HSE06 (partly with r²SCAN force constants) + T-matrix and Boltzmann transport predicts that Cu_i in rutile SnO2 (space group P42/mnm, tetragonal) (defect charge +2, spin moment 1 μB, 1×10²⁰ defects per cm³, phonon-electron scattering not included) (remark: the same calculation in r2SCAN missed its lab check on dopants that give free carriers; the defect's scattering is probably a little low; leaves out scattering by the defect's spin or reorientation) has a mean phonon-defect scattering rate from the force-constant change alone (1.5 THz) of 3.7 ns⁻¹, a mean phonon-defect scattering rate from the force-constant change alone (2 THz) of 15 ns⁻¹, a mean phonon-defect scattering rate from the force-constant change alone (3 THz) of 95 ns⁻¹, a mean phonon-defect scattering rate from the force-constant change alone (4 THz) of 81 ns⁻¹, a mean phonon-defect scattering rate from the force-constant change alone (6 THz) of 110 ns⁻¹ and a mean phonon-defect scattering rate from the force-constant change alone (8 THz) of 120 ns⁻¹.
r²SCAN + T-matrix and Boltzmann transport gives Ag on Si's site in 4H-SiC (space group P63mc) (4H polytype, hexagonal (h) Si site, charge -1, 2 unpaired electrons, no free-carrier scattering, 1e20 defects/cm³) (remark: this method missed its lab check on dopants that give free carriers; the defect's scattering is probably a little low; leaves out scattering by the defect's spin or reorientation; rough, as its electronic state depends on the k-points; the force constants are rough; sensitive to a small gap between the defect's levels) a mean phonon-defect scattering rate from the force-constant change alone (2 THz) of 2.8 ns⁻¹, a mean phonon-defect scattering rate from the force-constant change alone (3 THz) of 21 ns⁻¹, a mean phonon-defect scattering rate from the force-constant change alone (4 THz) of 130 ns⁻¹, a mean phonon-defect scattering rate from the force-constant change alone (6 THz) of 270 ns⁻¹, a mean phonon-defect scattering rate from the force-constant change alone (8 THz) of 200 ns⁻¹ and a mean phonon-defect scattering rate from the force-constant change alone (12 THz) of 150 ns⁻¹.
HSE06 (partly with r²SCAN force constants) + T-matrix and Boltzmann transport predicts that Pb on Si's site in beta-Si3N4 (space group P63/m) (neutral, 1e20 defects/cm³) (remark: the same calculation in r2SCAN missed its lab check; this method makes the pure crystal's conductivity far too high) has a mean phonon-defect scattering rate from the force-constant change alone (2 THz) of 0.80 ns⁻¹, a mean phonon-defect scattering rate from the force-constant change alone (3 THz) of 12 ns⁻¹, a mean phonon-defect scattering rate from the force-constant change alone (4 THz) of 23 ns⁻¹, a mean phonon-defect scattering rate from the force-constant change alone (6 THz) of 170 ns⁻¹, a mean phonon-defect scattering rate from the force-constant change alone (8 THz) of 170 ns⁻¹ and a mean phonon-defect scattering rate from the force-constant change alone (12 THz) of 110 ns⁻¹.
r²SCAN + T-matrix and Boltzmann transport gives Be on C's site in C (space group Fd-3m) (charge +1, 3 unpaired electrons, no free-carrier scattering, 1e20 defects/cm³) (remark: this method missed its lab check on dopants that give free carriers; leaves out scattering by the defect's spin or reorientation) a mean phonon-defect scattering rate from the force-constant change alone (4 THz) of 0.26 ns⁻¹, a mean phonon-defect scattering rate from the force-constant change alone (6 THz) of 1.4 ns⁻¹, a mean phonon-defect scattering rate from the force-constant change alone (8 THz) of 4.5 ns⁻¹, a mean phonon-defect scattering rate from the force-constant change alone (12 THz) of 49 ns⁻¹, a mean phonon-defect scattering rate from the force-constant change alone (16 THz) of 150 ns⁻¹ and a mean phonon-defect scattering rate from the force-constant change alone (24 THz) of 110 ns⁻¹.
r²SCAN + T-matrix and Boltzmann transport gives Zn_i in cubic BN (neutral charge state, defect density 1×10²⁰ cm⁻³) (remark: this method missed its lab check) a mean phonon-defect scattering rate from the force-constant change alone (3 THz) of 2.3 ns⁻¹, a mean phonon-defect scattering rate from the force-constant change alone (4 THz) of 11 ns⁻¹, a mean phonon-defect scattering rate from the force-constant change alone (6 THz) of 260 ns⁻¹, a mean phonon-defect scattering rate from the force-constant change alone (8 THz) of 150 ns⁻¹, a mean phonon-defect scattering rate from the force-constant change alone (12 THz) of 220 ns⁻¹ and a mean phonon-defect scattering rate from the force-constant change alone (16 THz) of 220 ns⁻¹.
r²SCAN + T-matrix and Boltzmann transport gives Co_Si in zincblende GeSi (ordered approximant, 1×10²⁶ neutral defects/m³, unpaired electrons per defect: 1) (remark: this method missed its lab check; leaves out scattering by the defect's spin or reorientation; rough, as its electronic state depends on the k-points; the real, disordered material conducts heat much less well) a mean phonon-defect scattering rate from the force-constant change alone (0.5 THz) of 0.19 ns⁻¹, a mean phonon-defect scattering rate from the force-constant change alone (1 THz) of 4.7 ns⁻¹, a mean phonon-defect scattering rate from the force-constant change alone (1.5 THz) of 78 ns⁻¹, a mean phonon-defect scattering rate from the force-constant change alone (2 THz) of 220 ns⁻¹, a mean phonon-defect scattering rate from the force-constant change alone (3 THz) of 81 ns⁻¹ and a mean phonon-defect scattering rate from the force-constant change alone (4 THz) of 76 ns⁻¹.
PBEsol (partly with r²SCAN force constants) + T-matrix and Boltzmann transport predicts that Zn_i in cubic AlSb (neutral charge state, defect density 1×10²⁰ cm⁻³) (remark: the same calculation in r2SCAN missed its lab check) has a mean phonon-defect scattering rate from the force-constant change alone (0.5 THz) of 0.098 ns⁻¹, a mean phonon-defect scattering rate from the force-constant change alone (1 THz) of 2.9 ns⁻¹, a mean phonon-defect scattering rate from the force-constant change alone (1.5 THz) of 66 ns⁻¹, a mean phonon-defect scattering rate from the force-constant change alone (2 THz) of 46 ns⁻¹ and a mean phonon-defect scattering rate from the force-constant change alone (3 THz) of 11 ns⁻¹.